First-principles data

With DD-RSH-CAM, we obtain for a missing O atom (v(O)) in monoclinic ordered Hf0.5Zr0.5O2 in P21, No. 4 (site 2a at 0.43 0.14 0.37) (remark: further charges may be stable) a (+2/+1) defect level above the top of the valence band of 4.25 eV, a (+2/+1) defect level below the bottom of the conduction band of 2.48 eV, a (+1/0) defect level above the top of the valence band of 4.76 eV, a (+1/0) defect level below the bottom of the conduction band of 1.98 eV, a (0/−2) defect level above the top of the valence band of 5.73 eV and a (0/−2) defect level below the bottom of the conduction band of 1.01 eV.
Calculations on a Zn interstitial (Zn(i)) in monoclinic ZrO2 in P21/c, No. 14 with r2SCAN with HSE06 band edges (remark: further charges may be stable) yield a (+2/0) defect level above the top of the valence band of 4.09 eV and a (+2/0) defect level below the bottom of the conduction band of 1.12 eV.
With DFT (r2SCAN), we obtain for the (001) facet of monoclinic Sr2PtSn2 in C2/m, No. 12 (terminated by SrSn over Sr) a surface energy σ of 0.70 J m⁻².
Calculations on a Pr substitutional on Nb (Pr(Nb)) in tetragonal NbO(AsO4) in P4/n, No. 85 with r2SCAN with HSE06 band edges yield a number of unpaired non-4f electrons (q = +1) of 1, a number of unpaired non-4f electrons (q = 0) of 0.00, a number of unpaired non-4f electrons (q = -1) of 1 and a number of unpaired non-4f electrons (q = -2) of 0.00.